Calculated properties

crystal; space group; case; theory; remark; result
ScF3(100) (5-fold-coordinated site); -; ligand transfer F* + HCOOH → HCOO* + HF, which hands HCOO to a top Sc atom (originally bonded to 5 F), surface unit cell of 1.62 nm²; transition-state theory on r2SCAN+rVV10; "this method missed its lab check on barriers; a lower path may exist"; "log10 of the surface reaction rate constant in s⁻¹ at 150 °C, from the adsorbed state -7.1; log10 of the surface reaction rate constant in s⁻¹ at 250 °C, from the adsorbed state -3.4; log10 of the surface reaction rate constant in s⁻¹ at 350 °C, from the adsorbed state -0.8"
hydroxylated (-111) face of monoclinic-phase ZrO2 bearing 4.5 bridging OH groups per square nanometer; -; "surface Zr atom (bonded to 6 O, and to I of the adsorbate; 1.5 Å below the adsorbate-free surface's top heavy atom) beside intact adsorbed SiH2I2, at a coverage of 0.75/nm²"; r2SCAN+rVV10; "at best metastable, as a reacted form is lower; a bond of the surface opens"; "length of the shortest zirconium–oxygen bond 2.04 Å; longest Zr–O bond length 2.31 Å; interatomic distance of the Zr-I bond (substrate to adsorbate) 3.25 Å"
a-HfO2 functionalized with OH at 6.7 groups/nm²; -; Al atom (bonded to C and 2 Cl, and to 2 O of the surface) of intact adsorbed AlMeCl2, at a coverage of 0.84/nm²; HSE06 ΔSCF on r2SCAN+rVV10 geometries; "not checked against measurements; one small patch, and a learned potential made the glass; partly dissociated, with a bond stretched by over 18%"; core-level Al 2p3/2 binding-energy shift (relative to Al bonded to C and 2 Cl in gaseous AlMeCl2) -2.99 eV
O diffusion along the (10-12)[1-210] symmetric tilt grain boundary in hcp Ti; -; -; DFT-r2SCAN; "this method missed its lab check; the host has moments that may be an artifact; not relaxed in its magnetic state"; "diffusion activation energy along [1-210], including any defect formation 1.49 eV; diffusion activation energy along [10-1-1], including any defect formation 1.81 eV; activation energy in the easiest direction minus the bulk value -0.77 eV; difference between grain-boundary and bulk activation energies plus segregation energy (lowest-barrier direction) -0.86 eV"
Ge in place of one Ni atom 3.3 Å below the Ni/Si-terminated NiSi(010) surface; -; axes b < a < c; BEEF-vdW on rescaled rev-vdW-DF2 geometries; the same calculation in rev-vdW-DF2 missed its lab check on pure metals; "reaction energy for substituting Ge for Ni, consuming solid Ge and forming ferromagnetic solid Ni 3.00 eV; impurity segregation energy, E(this site) − E(same site type 5.0 Å deep) -0.10 eV"
Si-for-Se substitution in suspended single-layer penta-PdSe2; -; -; DFT-HSE06; "a charge is only barely stable; such values missed their lab check"; "E(0/-1) - E_VBM 2.16 eV; E_CBM - E(0/-1) 0.05 eV; charge-state transition energy E(0/-1) on the absolute vacuum scale -3.81 eV"
non-crystalline In–Ga–Zn oxide with [In]:[Ga]:[Zn] = 2:1:3; -; "O atom (of a hydroxyl; neighbours Zn at 2.01 Å (which has 4 O), Ga at 2.19 Å (5 O), In at 2.21 Å (6 O); H at 0.980 Å; 0.98 Å from the defect) at interstitial H (charge +1; as a hydroxyl; nearest metals Zn at 2.3 Å, In at 2.3 Å, Zn at 2.4 Å, Ga at 2.7 Å and Zn at 3.0 Å), broadened by 1 eV, energy scale aligned to the experimental peak of ZnO"; r2SCAN with half a core hole; "not checked against measurements; a learned potential made the glass"; "O K-edge absorption intensity at the top of peak 1 of 2 (as a cross section) 0.95 Mb; O K-edge XANES peak height (absolute cross section, 2nd of 2 peaks) 1.15 Mb"
overall reaction MoCl5(g) + (5/6) Al(CH3)3(g) → Mo(s) + (5/6) AlCl3(g) + (5/2) CH3Cl(g); -; -; r2SCAN+rVV10//rev-vdW-DF2; this method missed its lab check, putting depositions too far uphill; "reaction energy (electronic) -1.29 eV; ΔG_rxn (200 °C, each gas at 1 bar) -1.96 eV; ΔG_rxn (300 °C, each gas at 1 bar) -2.10 eV; ΔG_rxn (400 °C, each gas at 1 bar) -2.24 eV"
trigonal N1 V2; P-31m; Mo hopping between interstitial positions; DFT-r2SCAN; -; "Bader charge on Mo at the saddle point -0.37 e; m_Mo at the TS 0 μ_B; relaxation volume at the saddle point 17.9 Å³; nearest molybdenum-nitrogen distance at the transition state 2.20 Å; nearest molybdenum-vanadium distance at the transition state 2.31 Å"
scission of surface-bound Hf(CH3)2 into surface-bound Hf(CH3) and CH3 on the Hf/N termination of HfN(100); -; -; optB88-vdW//rev-vdW-DF2; this method puts whole depositions too far uphill; ΔrE for separately adsorbed species 0.82 eV
bixbyite Y2O3; -; N-on-O substitution, μ_tot(q = 0) = 1 μB, μ_tot(q = -1) = 0 μB; DFT-r2SCAN; "the host also self-traps holes; such energies were too low in their lab check"; "vertical PL energy, valence band hole captured by the defect at q = -1 0.75 eV; vertical photoionisation energy for hole release from charge state 0 2.72 eV"
HfO2:Ag (6.25 cat%) in the monoclinic P21/c phase with compensating V_O on 4.69% of sites; -; relaxed lattice parameters and positions (zero stress), one Hf30Ag2O61 SQS, no configurational averaging; r2SCAN+rVV10; -; "εr^S (static, mean) 16.7; minimum principal static dielectric constant (clamped, constant strain) 14.3; intermediate principal value of the clamped static dielectric tensor 17.5; ε_max^S (static, largest principal value) 18.2"